Simulation summary

crystal, case, theory, remark, stable charge with the Fermi level at the VBM of 4H-SiC [e], stable charge with the Fermi level at the CBM of 4H-SiC [e]
a C dangling bond (backed by three Si) near the interface of SiO2 on the polar faces of 4H-SiC (model 2), "1.0 Å into the 4H-SiC from interface 2, the C face, (000-1), of 4H-SiC against SiO2", HISS, one site in one model; shallow levels aren't counted, 0.00, -1